- Cd3 Se7 Zn4 (R3, #146): GGA-PBEsol second-order elastic constant C13 38.56 GPa, second-order elastic constant C33 100.6 GPa, second-order elastic constant C44 19.11 GPa, isotropic Poisson ratio (VRH) 0.334, vL (polycrystal) 3.987 km s⁻¹, polycrystalline shear wave velocity 1.990 km s⁻¹
- Au2 Ca1 In1 (P4/mmm, #123): HSE second-order elastic constant C13 52.73 GPa, second-order elastic constant C33 90.49 GPa, second-order elastic constant C44 24.20 GPa, isotropic Poisson ratio (VRH) 0.341, vL (polycrystal) 3.026 km s⁻¹, polycrystalline shear wave velocity 1.488 km s⁻¹
- YCa2SbO6 (R3): GGA-PBEsol second-order elastic constant C13 93.40 GPa, second-order elastic constant C33 170.9 GPa, second-order elastic constant C44 77.94 GPa, isotropic Poisson ratio (VRH) 0.286, vL (polycrystal) 6.932 km s⁻¹, polycrystalline shear wave velocity 3.792 km s⁻¹
- Mo1 S3 Te1 Ti1 (P3m1, #156): rVV10 second-order elastic constant C13 15.20 GPa, second-order elastic constant C33 58.68 GPa, second-order elastic constant C44 6.92 GPa, highest spin magnetic moment among all atomic sites 0.100 Bohr magnetons, isotropic Poisson ratio (VRH) 0.302
- MoCo2Au2 (P-3m1): GGA-PBEsol second-order elastic constant C13 123.6 GPa, second-order elastic constant C33 270.2 GPa, second-order elastic constant C44 26.78 GPa, highest spin magnetic moment among all atomic sites 0.983 Bohr magnetons, isotropic Poisson ratio (VRH) 0.400, vL (polycrystal) 4.036 km s⁻¹
- F6 La1 Rh1 (R3̄, #148): r²SCAN (remark: doubtful: it relaxed to a cell whose proportions differ from the given one's by over 8%) second-order elastic constant C13 16.03 GPa, second-order elastic constant C33 49.27 GPa, second-order elastic constant C44 24.19 GPa, isotropic Poisson ratio (VRH) 0.245, vL (polycrystal) 2.593 km s⁻¹, polycrystalline shear wave velocity 1.507 km s⁻¹
- B1 Br1 Cd2 Cl1 Cs1 O3 (R3, #146): GGA-PBEsol second-order elastic constant C13 17.19 GPa, second-order elastic constant C33 22.30 GPa, second-order elastic constant C44 3.97 GPa, isotropic Poisson ratio (VRH) 0.358, vL (polycrystal) 3.129 km s⁻¹, polycrystalline shear wave velocity 1.472 km s⁻¹
- Al1 Pd2 Pt1 (P4/mmm, #123): LDA second-order elastic constant C13 206.6 GPa, second-order elastic constant C33 270.4 GPa, second-order elastic constant C44 108.0 GPa, isotropic Poisson ratio (VRH) 0.359, vL (polycrystal) 4.982 km s⁻¹, polycrystalline shear wave velocity 2.339 km s⁻¹
- Al1 La1 Mg1 Mn2 (I4̄m2, #119): GGA-PBEsol second-order elastic constant C13 58.08 GPa, second-order elastic constant C33 124.3 GPa, second-order elastic constant C44 49.13 GPa, highest spin magnetic moment among all atomic sites 1.027 Bohr magnetons, isotropic Poisson ratio (VRH) 0.293, vL (polycrystal) 4.883 km s⁻¹
- Ga2 Li1 Na1 Se4 (I4̄, #82): GGA-PBEsol second-order elastic constant C13 30.41 GPa, second-order elastic constant C33 32.75 GPa, second-order elastic constant C44 19.62 GPa, isotropic Poisson ratio (VRH) 0.348, vL (polycrystal) 3.486 km s⁻¹, polycrystalline shear wave velocity 1.683 km s⁻¹
- As1 La2 Te1 (R3̄m, #166): GGA-PBEsol second-order elastic constant C13 52.49 GPa, second-order elastic constant C33 94.18 GPa, second-order elastic constant C44 55.44 GPa, directionally averaged bare plasma frequency 3.659 eV, Drude plasma frequency for light polarized in the basal plane 3.850 eV, c-axis unscreened plasma energy 3.242 eV
- Co1 Rh1 Ta1 Zn1 (I4̄m2, #119): GGA-PBEsol second-order elastic constant C13 209.0 GPa, second-order elastic constant C33 310.3 GPa, second-order elastic constant C44 123.0 GPa, isotropic Poisson ratio (VRH) 0.335, vL (polycrystal) 5.268 km s⁻¹, polycrystalline shear wave velocity 2.624 km s⁻¹
- Cd1 Li1 O2 Rb1 (P3m1, #156): GGA-PBEsol second-order elastic constant C13 46.28 GPa, second-order elastic constant C33 120.2 GPa, second-order elastic constant C44 32.75 GPa, isotropic Poisson ratio (VRH) 0.290, vL (polycrystal) 4.458 km s⁻¹, polycrystalline shear wave velocity 2.426 km s⁻¹
- F6 Mn1 W1 (R3̄, #148): GGA-PBEsol second-order elastic constant C13 9.08 GPa, second-order elastic constant C33 37.61 GPa, second-order elastic constant C44 15.10 GPa, highest spin magnetic moment among all atomic sites 4.266 Bohr magnetons, isotropic Poisson ratio (VRH) 0.024, vL (polycrystal) 2.174 km s⁻¹
- Cd1 Mg2 Te4 Zn1 (P4̄m2, #115): GGA-PBEsol second-order elastic constant C13 34.58 GPa, second-order elastic constant C33 53.47 GPa, second-order elastic constant C44 18.88 GPa, isotropic Poisson ratio (VRH) 0.342, vL (polycrystal) 3.550 km s⁻¹, polycrystalline shear wave velocity 1.738 km s⁻¹
- I6 K2 Sc1 Tl1 (R3, #146): GGA-PBEsol second-order elastic constant C13 11.14 GPa, second-order elastic constant C33 12.15 GPa, second-order elastic constant C44 6.47 GPa, isotropic Poisson ratio (VRH) 0.362, vL (polycrystal) 2.097 km s⁻¹, polycrystalline shear wave velocity 0.975 km s⁻¹
- Be2 Hg1 Te4 Zn1 (P3m1, #156): GGA-PBEsol second-order elastic constant C13 29.25 GPa, second-order elastic constant C33 117.0 GPa, second-order elastic constant C44 19.50 GPa, isotropic Poisson ratio (VRH) 0.294, vL (polycrystal) 3.654 km s⁻¹, polycrystalline shear wave velocity 1.973 km s⁻¹
- Mg2CdZn2Se5 (I-4m2): HISS second-order elastic constant C13 48.60 GPa, second-order elastic constant C33 77.57 GPa, second-order elastic constant C44 29.36 GPa, isotropic Poisson ratio (VRH) 0.331, vL (polycrystal) 4.383 km s⁻¹, polycrystalline shear wave velocity 2.204 km s⁻¹
- F4 In2 Sr1 (I4/mmm, #139): LDA second-order elastic constant C13 24.36 GPa, second-order elastic constant C33 50.71 GPa, second-order elastic constant C44 23.99 GPa, isotropic Poisson ratio (VRH) 0.266
- Br2 Cl4 Cs2 Te1 (I4/mmm, #139): HISS second-order elastic constant C13 5.89 GPa, second-order elastic constant C33 13.58 GPa, second-order elastic constant C44 5.54 GPa, isotropic Poisson ratio (VRH) 0.259, vL (polycrystal) 2.063 km s⁻¹, polycrystalline shear wave velocity 1.177 km s⁻¹
- H6 K2 Ti1 (P6̄2m, #189): HSE second-order elastic constant C13 9.82 GPa, second-order elastic constant C33 125.2 GPa, second-order elastic constant C44 19.69 GPa, isotropic Poisson ratio (VRH) 0.233, vL (polycrystal) 6.037 km s⁻¹, polycrystalline shear wave velocity 3.562 km s⁻¹
- Ti2ZnSn (I4/mmm): GGA-PBEsol second-order elastic constant C13 93.24 GPa, second-order elastic constant C33 182.8 GPa, second-order elastic constant C44 103.0 GPa, directionally averaged bare plasma frequency 4.024 eV, Drude plasma frequency for light polarized in the basal plane 4.259 eV, c-axis unscreened plasma energy 3.507 eV
- Co2WAl (P4/mmm): r²SCAN second-order elastic constant C13 163.7 GPa, second-order elastic constant C33 390.0 GPa, second-order elastic constant C44 187.3 GPa, isotropic Poisson ratio (VRH) 0.246, vL (polycrystal) 6.334 km s⁻¹, polycrystalline shear wave velocity 3.676 km s⁻¹
- Fr1 Se2 Y1 (R3̄m, #166): GGA-PBEsol second-order elastic constant C13 23.72 GPa, second-order elastic constant C33 79.63 GPa, second-order elastic constant C44 24.35 GPa, isotropic Poisson ratio (VRH) 0.252, vL (polycrystal) 3.370 km s⁻¹, polycrystalline shear wave velocity 1.941 km s⁻¹
- Ag1 As1 S4 Zn1 (I4̄, #82): GGA-PBEsol second-order elastic constant C13 29.52 GPa, second-order elastic constant C33 57.06 GPa, second-order elastic constant C44 29.40 GPa, isotropic Poisson ratio (VRH) 0.255, vL (polycrystal) 4.013 km s⁻¹, polycrystalline shear wave velocity 2.303 km s⁻¹
- LiAlS2 (I-42d): GGA-PBEsol second-order elastic constant C13 42.47 GPa, second-order elastic constant C33 62.86 GPa, second-order elastic constant C44 33.75 GPa, isotropic Poisson ratio (VRH) 0.306, vL (polycrystal) 6.048 km s⁻¹, polycrystalline shear wave velocity 3.199 km s⁻¹
- As1 Ba1 H1 Mg1 (P4/nmm, #129): HSE second-order elastic constant C13 25.21 GPa, second-order elastic constant C33 45.21 GPa, second-order elastic constant C44 27.94 GPa, isotropic Poisson ratio (VRH) 0.220, vL (polycrystal) 4.159 km s⁻¹, polycrystalline shear wave velocity 2.493 km s⁻¹
- strontium orthosilicate (I4/mmm, #139): AM05 second-order elastic constant C13 83.86 GPa, second-order elastic constant C33 237.5 GPa, second-order elastic constant C44 73.94 GPa, isotropic Poisson ratio (VRH) 0.242, vL (polycrystal) 6.784 km s⁻¹, polycrystalline shear wave velocity 3.956 km s⁻¹
- In1 N4 Sc2 Y1 (P4mm, #99): GGA-PBEsol second-order elastic constant C13 118.2 GPa, second-order elastic constant C33 276.4 GPa, second-order elastic constant C44 126.3 GPa, isotropic Poisson ratio (VRH) 0.231, vL (polycrystal) 7.624 km s⁻¹, polycrystalline shear wave velocity 4.509 km s⁻¹
- ScInPbCl6 (P312): LDA (remark: doubtful: it relaxed to a cell whose proportions differ from the given one's by over 8%) second-order elastic constant C13 16.88 GPa, second-order elastic constant C33 22.23 GPa, second-order elastic constant C44 8.07 GPa, isotropic Poisson ratio (VRH) 0.398, vL (polycrystal) 2.858 km s⁻¹, polycrystalline shear wave velocity 1.175 km s⁻¹
- MgTi2Sn (P4/mmm): r²SCAN second-order elastic constant C13 74.18 GPa, second-order elastic constant C33 145.8 GPa, second-order elastic constant C44 88.51 GPa, isotropic Poisson ratio (VRH) 0.250, vL (polycrystal) 5.734 km s⁻¹, polycrystalline shear wave velocity 3.310 km s⁻¹
- C2 Cr2 Sr1 (I4/mmm, #139): GGA-PBEsol second-order elastic constant C13 43.07 GPa, second-order elastic constant C33 167.3 GPa, second-order elastic constant C44 23.81 GPa, highest spin magnetic moment among all atomic sites 0.282 Bohr magnetons, isotropic Poisson ratio (VRH) 0.281, vL (polycrystal) 5.465 km s⁻¹